Simulation summary

Compound & Space group & System & Method & Remark & E$_{f}$ [eV] \\
\hline
Ag1 Mg2 Ni1 & P4/mmm & neutral Ni monovacancy (VNi), 32-atom cell, from the pure elements & MS1 & doubtful: it includes the strain energy of another functional's geometry & 0.43 \\
strontium gallate (SrGa$_{2}$O$_{4}$) & I$\bar{4}$2d & neutral O monovacancy (VO), 28-atom cell, from the pure elements & MACE-MPA-0 (machine-learned potential) & - & 4.67 \\
Sr2HfSnO6 & P21/c & neutral Sn-on-Sr antisite, 40-atom cell, from the pure elements & optPBE-vdW & doubtful: it includes the strain energy of another functional's geometry & 4.79 \\
hexagonal LaH$_{3}$O$_{3}$ & - & neutral O self-interstitial (O$_{\mathrm{i}}$), 28-atom cell, from the pure elements & DFT (PBEsol) & - & 0.41 \\
Pd4Zn2GaSn & P4/mmm & neutral Pd vacancy, 32-atom cell, from the pure elements & DFT (PBEsol) & - & 1.07 \\
B3 Cd5 Cl1 O9 & Cm & neutral O monovacancy (VO) (site 3 of 5), 36-atom cell, from the pure elements & hybrid DFT (HSE06) & - & 4.76 \\
Bi5 Cu2 O12 & C2/m & neutral Bi monovacancy (VBi) (site 2 of 3), 38-atom cell, from the pure elements & hybrid DFT (HSE06) & doubtful: it includes the strain energy of another functional's geometry & 5.17 \\
Hf3Rh3Ni2B & P-62m & neutral Rh-on-Hf antisite, 27-atom cell, from the pure elements & DFT (r2SCAN) & - & 1.65 \\